Simulation summary

- GeBiSbTe4, two-dimensional crystal: DFT-r2SCAN (remark: doubtful) CBM depth below vacuum 4.61 eV
- YLiOS (space group P3m1, no. 156): DFT-r2SCAN m_e* 0.81 m0
- Ge2Ga2Se5 (space group P-3m1, no. 164): rev-vdW-DF2 lattice constant a 3.834 Å, unit cell dimension c 15.70 Å, density 5.644 g cm⁻³, average nearest-neighbor distance ⟨d_NN⟩ 2.654 Å
- Ta2O5 (space group Pmm2, no. 25), +1% uniaxial strain along [001], other dimensions held: DFT-PBEsol m_e* 0.57 m0
- Sr2PbSnO6 (space group C2/m, no. 12): DFT-PBE (remark: doubtful) hole effective mass (harmonic mean over directions) 2.002 m0
- SnSi2 (space group P3m1, no. 156): DFT (LDA) K_0 73 GPa
- LaRu3Si2 (space group P6/mmm), at 4 GPa: CHGNet 0.3.0 (machine-learned potential) (remark: without LO-TO splitting) top zone-centre optical mode 349 cm⁻¹
- Cd3GaC (space group Pm-3m, no. 221): DFT-PBE isotropic Poisson ratio (VRH) 0.407, polycrystalline longitudinal sound velocity 3.252 km/s, transverse wave speed c_T in a polycrystalline solid 1.287 km/s, θ_D from elastic constants 159.2 K
- ordered Sn0.5Ge0.5C (space group Cm, no. 8), +0.5% biaxial strain in the (001) plane: TASK hole effective mass (harmonic mean over directions) 0.377 m0
- wurtzite CdS: DFT-PBE theoretical E_g^dir 1.106 eV [observed: band gap 2.42 eV (wurtzite, at Γ)]
- ordered Cd0.5Hg0.5S0.5Se0.5 (space group R3m, no. 160): DFT-PBEsol lattice constant a 4.236 Å, unit cell dimension c 20.71 Å, density 6.565 g cm⁻³, average nearest-neighbor distance ⟨d_NN⟩ 2.560 Å
- ZnIn2O4 (space group Pnma, no. 62), +2.4% uniaxial strain along [100]: DFT-PBEsol lattice constant a 10.67 Å, unit-cell parameter b 3.268 Å, unit cell dimension c 10.37 Å, density 6.593 g cm⁻³, average nearest-neighbor distance ⟨d_NN⟩ 2.013 Å, minimum first-shell distance around O 1.861 Å